DFT results

Compound & Symmetry & Method & Result \\
\hline
Rb2SrCaF6 & P21/c & r2SCAN meta-GGA & energy above the hull (EAH) 24 meV atom⁻¹; cohesive energy (E$_{coh}$) 4.75 eV atom⁻¹; calculated density 3.64 g/cm³ \\
cubic Pt$_{2}$AgSn & Fm-3m, No. 225 & r2SCAN meta-GGA & absorption cross section per unit volume of a small sphere in water from 400 to 700 nm 26 μm²/μm³; absorption cross section per unit volume of a small sphere in water from 700 to 1350 nm 4.9 μm²/μm³ \\
monoclinic Ca$_{2}$CoNbO$_{6}$ & P2$_{1}$/c, No. 14 & r²SCAN+U & average QTAIM charge of Ca 1.61 e; average QTAIM charge of Co 1.57 e; average QTAIM charge of Nb 2.81 e; average QTAIM charge of O -1.26 e \\
cubic SrLaMgTaO$_{6}$ & F-43m, No. 216 & r2SCAN meta-GGA & volume 12.6 Å³/atom \\
tetragonal La$_{4}$SiSb$_{2}$ & I-42d, No. 122 & r²SCAN+rVV10 & unscreened plasma frequency 1.71 eV; root-mean-square Fermi velocity 1.90 ×10⁵ m/s; resistivity–mean free path product (ρλ) 35.0 ×10⁻¹⁶ Ω m²; minimum plasma frequency 1.38 eV; largest principal plasma frequency 1.85 eV; ρλ along the most favorable axis 29.8 ×10⁻¹⁶ Ω m² \\
tetragonal CsInSnBr$_{4}$ & I4mm, No. 107 & r²SCAN+rVV10 & average QTAIM charge of Cs 0.86 e; average QTAIM charge of In 0.76 e; average QTAIM charge of Sn 1.17 e; average QTAIM charge of Br -0.70 e \\
Li5CoCl8 & Cmmm & r²SCAN+U & m$_{e}$* (DOS) 8.7 m₀; effective density of states in the conduction band at room temperature 6.4e+20 cm^-3; energy offset of the second conduction band from the first 0.01 eV; effective hole mass 3.6 m₀; hole density-of-states effective mass 6.3 m₀; effective density of states in the valence band at room temperature 3.9e+20 cm^-3 \\
trigonal SrAl$_{2}$Ge$_{2}$ & P-3m1, No. 164 & r2SCAN meta-GGA & worst-axis ρ$_{0λ}$ 610 ×10⁻¹⁶ Ω m² \\